Calculated properties

- C30H16N4 in #2: HSE06 calculated band gap 1.05 eV
- kesterite Ag2GeS4Zn in #82: GW (G0W0@r2SCAN) calculated band gap 2.22 eV [experimental value: Ag2GeS4Zn (tetragonal, I-42m): band gap = 2.5 eV]
- La2H2TeS in P-3m1: r2SCAN formation energy -1.65 eV per atom
- Y2CuSn4 in Amm2: r2SCAN mean Bader charge (Y) 1.61 e, mean Bader charge (Cu) -0.51 e, mean Bader charge (Sn) -0.68 e